Simulation summary

r2SCAN, from the Fermi surface gives rhombohedral In₃MgSr₄ in R3̄m, rhombohedral an average unscreened plasma frequency of 3.93 eV.
r2SCAN+rVV10, from the Fermi surface predicts that orthorhombic In₃Bi₂S₇ in Cmc2₁, orthorhombic has an average unscreened plasma frequency of 1.57 eV.
r2SCAN, from the Fermi surface predicts that cubic GaSc in Pm3̄m, cubic has an average unscreened plasma frequency of 3.82 eV.
r2SCAN, from the Fermi surface gives Ba5SnI5 in C2/m an average unscreened plasma frequency of 1.84 eV.
r2SCAN, from the Fermi surface predicts that ScTi in P-6m2 has an average unscreened plasma frequency of 2.54 eV.
r2SCAN, from the Fermi surface gives hexagonal AgYSi in P6̄2m, hexagonal an average unscreened plasma frequency of 1.31 eV.
r2SCAN+rVV10, from the Fermi surface gives In3Te2Se2 in C2/m an average unscreened plasma frequency of 3.48 eV.
r2SCAN, from the Fermi surface gives monoclinic Al₄Mo in Cm, monoclinic an average unscreened plasma frequency of 2.04 eV.